Calculated properties

formula & system & theory & remark & initial-state O 1s binding energy relative to the average for oxygen in the defect-free film [eV] & O 1s binding energy shift in the initial-state approximation, relative to the same atom without the defect [eV] \\
\hline
amorphous InGaZnO4 of low density (5.24 g/cm³) & O atom (bonded to 1 In, 1 Ga and 1 Zn; 3.74 Å from the defect) (the lower in shift of 2 such) at an O vacancy holding one H (charge +1; as H on metal; the missing O was bonded to 1 Ga and 2 Zn; nearest metals Ga at 1.9 Å, Zn at 2.1 Å, Zn at 2.2 Å, Zn at 3.0 Å and Ga at 3.0 Å) & r2SCAN & not checked against measurements; a learned potential made the glass; includes a lasting rearrangement of the glass; without the cell's charged background, about 0.2 eV higher per unit of positive charge; with the core hole its sign may differ & 0.18 & 0.42 \\